- Ge2SbGaTe5 in P3m1, +3% biaxial strain in the (0001) plane, other dimensions held: LDA (remark: doubtful) density of states within about 0.2 eV of the Fermi level 0.259 states/eV per atom
- yttrium titanium oxide (Y3TiO6) in P-62m, (0001) in-plane biaxial strain of +1%: PBEsol density of states within about 0.2 eV of the Fermi level 0.467 states/eV per atom, spin polarisation near the Fermi level 69.86 %, largest spin moment on one atom 0.504 μB, energy relative to the unstrained cell 1.344 meV/atom, mean in-plane stress, positive in tension 1.471 GPa
- ordered ZnS0.2Te0.8 in I4/mmm: LDA density of states within about 0.2 eV of the Fermi level 0.302 states/eV per atom
- TaNbN in Cm, -1.6% biaxial strain in the (001) plane: LAK density of states within about 0.2 eV of the Fermi level 0.331 states/eV per atom
- IrCuAl6 intermetallic in P-6m2, at a pressure of 2.5 GPa: LDA density of states within about 0.2 eV of the Fermi level 0.318 states/eV per atom
- ordered Sn0.125Ge0.875 in Cm, applied [010]–[100] shear of +4.5%: GFN1-xTB (tight binding) density of states within about 0.2 eV of the Fermi level 0.038 states/eV per atom, energy relative to the unstrained cell 4.390 meV/atom, shear stress 1.215 GPa
- tungsten cobalt nickel silicide (W2CoNiSi2) in R-3m: r2SCAN density of states within about 0.2 eV of the Fermi level 0.313 states/eV per atom, spin polarisation near the Fermi level 42.99 %, largest spin moment on one atom 1.170 μB
- cerium iron iridium phosphide (CeFeIrP2) in I-4m2: PBE (remark: doubtful) density of states within about 0.2 eV of the Fermi level 1.251 states/eV per atom
- tantalum tin sulfide (TaSnS4), 2D sheet: PBE density of states within about 0.2 eV of the Fermi level 0.379 states/eV per atom
- nickel (Ni) in Im-3m: WC density of states within about 0.2 eV of the Fermi level 1.691 states/eV per atom, mean Fermi velocity 2.705 10⁵ m/s, spin polarisation near the Fermi level -51.57 %, largest spin moment on one atom 0.515 μB [measured: Ni (fcc, Fm-3m): ordered moment 0.6 μB (for Ni, 0 K, neutron diffraction)]
- WTaSe2Te2 in P3m1, at a pressure of 8 GPa: LDA (VWN) density of states within about 0.2 eV of the Fermi level 0.610 states/eV per atom
- Ru2Al3 in I4/mmm: PBE density of states within about 0.2 eV of the Fermi level 0.279 states/eV per atom, Drude plasma energy (mean over directions) 4.223 eV, Drude plasma energy (in the basal plane) 4.743 eV, Drude plasma energy (along c) 2.920 eV, resistivity times mean free path, ρλ (mean over directions) 17.05 10⁻¹⁶ Ω m², resistivity times mean free path, ρλ (in the basal plane) 13.88 10⁻¹⁶ Ω m²
- Pt2CuAl5 intermetallic in Pm, (010) in-plane biaxial strain of +3%: PBEsol density of states within about 0.2 eV of the Fermi level 0.308 states/eV per atom, energy relative to the unstrained cell 5.027 meV/atom, mean in-plane stress, positive in tension 2.546 GPa
- AuSn8Sb in C222, +4.5% biaxial strain in the (100) plane, other dimensions held: r²SCAN+rVV10 (remark: doubtful) density of states within about 0.2 eV of the Fermi level 0.502 states/eV per atom
- Ta2CSi in Pmm2, cell parameters taken from Hf2CSi: LDA density of states within about 0.2 eV of the Fermi level 0.634 states/eV per atom, mean Fermi velocity 2.749 10⁵ m/s
- TiMoPt2Ni2 intermetallic in C2/m, (001) in-plane biaxial strain of +2%: PBE density of states within about 0.2 eV of the Fermi level 0.769 states/eV per atom, energy relative to the unstrained cell 8.683 meV/atom, mean in-plane stress, positive in tension 5.072 GPa
- In3PSb2 in P3m1: PW91 density of states within about 0.2 eV of the Fermi level 0.054 states/eV per atom
- CuGaOTe in R3m, at a pressure of 2 GPa: AM05 density of states within about 0.2 eV of the Fermi level 0.390 states/eV per atom
- alpha-molybdenum diboride, cell parameters taken from TaB2: LAK density of states within about 0.2 eV of the Fermi level 0.516 states/eV per atom, mean Fermi velocity 6.304 10⁵ m/s
- ordered Ta0.5Nb0.5Co3 in P-6m2, (0001) in-plane biaxial strain of -1.2%: PBEsol density of states within about 0.2 eV of the Fermi level 0.918 states/eV per atom, energy relative to the unstrained cell 6.074 meV/atom, mean in-plane stress, positive in tension -7.026 GPa
- SnSSe in P-6m2: r2SCAN density of states within about 0.2 eV of the Fermi level 0.363 states/eV per atom
- NbSiC2 in R3m: PBEsol density of states within about 0.2 eV of the Fermi level 0.462 states/eV per atom, mean Fermi velocity 3.360 10⁵ m/s
- ZrMnAuIn intermetallic in P4mm: PBEsol density of states within about 0.2 eV of the Fermi level 0.788 states/eV per atom, mean Fermi velocity 3.261 10⁵ m/s, spin polarisation near the Fermi level -47.39 %, largest spin moment on one atom 3.143 μB
- ZrAu intermetallic in Pm-3m: LDA density of states within about 0.2 eV of the Fermi level 1.249 states/eV per atom, mean Fermi velocity 3.888 10⁵ m/s
- FeCoPtNi in P2/m: r2SCAN density of states within about 0.2 eV of the Fermi level 0.584 states/eV per atom, mean Fermi velocity 4.254 10⁵ m/s, spin polarisation near the Fermi level -46.47 %, largest spin moment on one atom 3.107 μB
- cobalt nickel silicide (CoNi2Si6) in Immm, ε_[100] = +2%, uniaxial: PBE density of states within about 0.2 eV of the Fermi level 0.157 states/eV per atom
- Hf2SiC in P4/mmm: r2SCAN density of states within about 0.2 eV of the Fermi level 0.135 states/eV per atom, shear modulus (Hill average) 105.6 GPa, Young's modulus (Hill average) 260.1 GPa, elastic constant C11 304.9 GPa, elastic constant C12 123.2 GPa, elastic constant C13 60.45 GPa
- TaWMo2 intermetallic in P2/m, (001) in-plane biaxial strain of -1%: SCAN density of states within about 0.2 eV of the Fermi level 0.393 states/eV per atom, mean Fermi velocity 7.802 10⁵ m/s
- ordered NiSe0.5Te0.5, 2D sheet: PBE density of states within about 0.2 eV of the Fermi level 0.966 states/eV per atom
- ZrTa2 in I4/mmm, +3% uniaxial strain along [001]: PBEsol density of states within about 0.2 eV of the Fermi level 1.296 states/eV per atom, energy relative to the unstrained cell 6.860 meV/atom, uniaxial stress, positive in tension 3.712 GPa
- L12-ordered Fe3Pt, (001) in-plane biaxial strain of -2.4%: r2SCAN density of states within about 0.2 eV of the Fermi level 0.781 states/eV per atom, mean Fermi velocity 3.566 10⁵ m/s, spin polarisation near the Fermi level -71.02 %, largest spin moment on one atom 3.036 μB [measured: unstrained Fe3Pt (Cu3Au type, Pm-3m): ordered moment 2.7 μB (for Fe, 4.2 K, atomically ordered)]
- tungsten triselenide (WSe3) in Pm-3m: PBE density of states within about 0.2 eV of the Fermi level 0.720 states/eV per atom, mean Fermi velocity 5.651 10⁵ m/s